Simulation summary

Crystal & Symmetry & System & Theory & Remark & Formation energy E_f [eV] \\
\hline
Au2BaO2 & I41/amd & neutral V_Ba, 30-site supercell, all Δμ = 0 relative to the elemental phases & DFT-LDA & doubtful: it includes the strain energy of another functional's geometry & 6.9 \\
CrPd5P & P4/mmm & neutral P-on-Cr antisite, 28-atom cell, from the pure elements & hybrid DFT (HSE06) & doubtful: it includes the strain energy of another functional's geometry & 0.2 \\
AlAs4In5Sb2 & P1 & neutral Al_As (site 2 of 4), 24-site supercell, all Δμ = 0 relative to the elemental phases & PET-MAD-S 1.6 (machine-learned potential) & - & 2.4 \\
AlSnTi2 & P4/mmm & neutral C_i, 32-site supercell, all Δμ = 0 relative to the elemental phases & DFT (r2SCAN) & - & -0.6 \\
AgAuK4P2 & C2/m & neutral V_Ag, 32-site supercell, all Δμ = 0 relative to the elemental phases & DFT (r2SCAN) & - & 1.3 \\
AgVF6 & R-3 & neutral Ag vacancy, 32-atom cell, from the pure elements & r²SCAN+D3(BJ)-ATM & - & 2.1 \\
HgLi2Se4Si & I-42m & neutral Hg_Si, 32-site supercell, all Δμ = 0 relative to the elemental phases & hybrid DFT (HSE06) & doubtful: it includes the strain energy of another functional's geometry & 3.9 \\
C3Hf2NTa2 & Pmmm & neutral V_C (next to 4 Hf and 2 Ta), 32-site supercell, all Δμ = 0 relative to the elemental phases & MACE-MPA-0 (machine-learned potential) & - & 1.5 \\
In5Sc3 & Cmmm & neutral V_In (site 3 of 3), indium-rich, 32 atoms/cell & DFT (PBEsol) & - & 1.7 \\
InNTi3 & Cmmm & neutral V_N, 30-site supercell, all Δμ = 0 relative to the elemental phases & hybrid DFT (HSE06) & doubtful: it includes the strain energy of another functional's geometry & 4.9 \\
BiGaGe2Te5 & R3m & neutral V_Bi, 36-site supercell, all Δμ = 0 relative to the elemental phases & PET-OMat-S (machine-learned potential) & doubtful: it includes the strain energy of another functional's geometry & 1.3 \\
Ni2Si2Sr & I4/mmm & neutral V_Ni, 25-site supercell, all Δμ = 0 relative to the elemental phases & DFT (PBEsol) & - & 1.7 \\
CoMo6Pt & P4/mmm & neutral V_Mo (next to 8 Mo and 4 Pt), 32-site supercell, all Δμ = 0 relative to the elemental phases & DFT (PBEsol) & - & 2.2 \\
In6GaP4As3 & Cm & neutral As vacancy (next to 1 Ga and 3 In), 42-atom cell, from the pure elements & r²SCAN+D3(BJ) & doubtful: it includes the strain energy of another functional's geometry & 2.9 \\
SrAu2AgZn2 & P-3m1 & neutral Au interstitial, 36-atom cell, from the pure elements & vdW-DF2 & doubtful: it includes the strain energy of another functional's geometry & 1.0 \\
CGe15 & P1 & neutral V_Ge (site 3 of 15), germanium-rich, 32 atoms/cell & DFT-LDA & doubtful: it includes the strain energy of another functional's geometry & 2.1 \\
ZrPd9Sb2 & P4/mmm & neutral Pd vacancy (site 1 of 4), 24-atom cell, from the pure elements & PET-OMat-S (machine-learned potential) & - & 2.1 \\
CSi5Sn2 & Pm & neutral Sn_Si (site 4 of 5), 32-site supercell, all Δμ = 0 relative to the elemental phases & optB86b-vdW & doubtful: it includes the strain energy of another functional's geometry & -0.7 \\
Sb2SrZn & I4/mmm & neutral Zn_Sb (8-fold site), 40-site supercell, all Δμ = 0 relative to the elemental phases & DFT (PBEsol) & - & 0.8 \\
Au2RuZr & P4/mmm & neutral Au_Ru, 32-site supercell, all Δμ = 0 relative to the elemental phases & PET-MAD-S 1.6 (machine-learned potential) & - & 0.2 \\
HfPtSe6Sn & Cm & neutral V_Se (next to 1 Hf and 2 Sn), 27-site supercell, all Δμ = 0 relative to the elemental phases & HSE06+D3(BJ) & doubtful: it includes the strain energy of another functional's geometry & 2.3 \\
Ag2AuPt & Pmm2 & neutral V_Ag (next to 6 Ag, 4 Au and 2 Pt), 32-site supercell, all Δμ = 0 relative to the elemental phases & MACE-MPA-0 (machine-learned potential) & - & 0.9 \\
Ti2WMoTe8 & P-6m2 & neutral Te-on-W antisite, 48-atom cell, from the pure elements & hybrid DFT (HSE06) & doubtful: it includes the strain energy of another functional's geometry & 3.0 \\
ordered Cd0.25Zn0.75O & Pm & neutral V_Zn (site 1 of 6), 32-site supercell, all Δμ = 0 relative to the elemental phases & SOGGA & doubtful: it includes the strain energy of another functional's geometry & 5.6 \\